Calculated properties

- Ga2Au(110) slab (Fm-3m, No. 225), 6.6 Å thick: PBE+D3 work function φ 4.37 eV